strontium tetrafluoroborate (Sr(BF₄)₂) (space group P3̄m1, no. 164)
functional: r2SCAN with spin–orbit coupling
r2SCAN E_g w/ SOC: 8.72 eV

La₂OScY (space group P4/mmm, no. 123)
functional: r2SCAN+rVV10
ρλ along the worst axis: 16.4 ×10⁻¹⁶ Ω m²

BrGd₂IO₂ (space group P4mm, no. 99)
functional: r2SCAN+rVV10
average electron effective mass: 5.00 m₀

MnO₆Pb₂Re (space group I4mm, no. 107)
functional: r2SCAN+U
absolute local spin moment on Mn including SOC: 4.01 μ_B
absolute local spin moment on Re including SOC: 0.32 μ_B